First-principles data

DFT (r2SCAN) gives monoclinic CdMg2GeO4 [Cm] (remark: doubtful: it includes the strain energy of another functional's geometry) a ΔE_f of -1.78 eV atom⁻¹.

r²SCAN+D3(BJ) predicts that triclinic C10H6Se2 [P-1] (-1% biaxial strain in the (001) plane) has an E(ε) − E(0) of 0.190 meV atom⁻¹ and a mean in-plane stress (negative in compression) of -0.259 GPa.

DFT (r2SCAN) predicts that tetragonal GaCd2CuS4 [I-42m] (-1% uniaxial strain along [001]) has a m_e* of 0.15 m0.

DFT (r2SCAN) gives tetragonal VNiGe [I4/mmm] a density of states within about 0.2 eV of the Fermi energy of 0.952 states/eV per atom.

DFT (r2SCAN) predicts that tetragonal LiPt8 [I4/mmm] has a density of states within about 0.2 eV of the Fermi energy of 0.895 states/eV per atom, a Hill-averaged shear modulus G_H of 93.31 GPa, an E_VRH of 248.1 GPa, an elastic stiffness coefficient c11 of 379.6 GPa, an elastic stiffness coefficient c12 of 150.3 GPa and an elastic stiffness coefficient c13 of 197.6 GPa.

DFT (r2SCAN) gives tetragonal CdPb3Se4 [P4/mmm] (+1% biaxial strain in the (100) plane) a c of 12.21 angstrom, a volumetric mass density of 7.671 g/cm^3, a mean distance to the closest neighbouring atom of 2.934 angstrom, a shortest center-to-vertex distance in the Cd coordination polyhedron of 2.841 angstrom, a longest Cd bond length in the first coordination shell of 3.051 angstrom and a (100) out-of-plane strain of -0.747 %.

hybrid DFT (HSE06) gives hexagonal AlCu2Ti [P63/mmc] (-0.75% biaxial strain in the (0001) plane) a density of states within about 0.2 eV of the Fermi energy of 0.253 states/eV per atom.

DFT (r2SCAN) gives monoclinic ordered Mg0.5Zn0.5S0.5Se0.5 [P2/m] a V/N of 18.3 Å^3/atom.

DFT (PBEsol) gives rhombohedral Ga2BaB2S7 [R32] a ΔE_f of -0.71 eV atom⁻¹.

optB88-vdW predicts that orthorhombic ReTa3S6Se2 [Imm2] has a density of states within about 0.4 eV of the Fermi energy of 0.368 states/eV per atom.

DFT (PBEsol) predicts that Fe5Tl [P4/mmm] has a spin polarization P close to the Fermi level of -20.90 %, a maximum atom-resolved spin moment of 2.440 μB and an orbital part of the moment on the most strongly magnetic element of 0.060 μB.

DFT (LDA) gives Pb3SnHgSe5 [R3m] a ΔE_f of -0.51 eV atom⁻¹.

PET-OMAD-S (machine-learned potential) predicts that Sr3Mg3In2Ga [P-62m] has a bulk modulus of 32 GPa.

r²SCAN-L predicts that tetragonal ordered Mg1.5Hg0.5Ag [P4/mmm] has a V/N of 19.0 Å^3/atom.

DFT (PBEsol) predicts that monoclinic Ga2Si2O7 [C2/m] has a m_h* (harmonic average over directions) of 1.560 m0.

PET-MAD-S 1.6 (machine-learned potential) predicts that tetragonal Ga2Y2Ge2N [I4/mmm] has a ΔE_f of -0.66 eV atom⁻¹.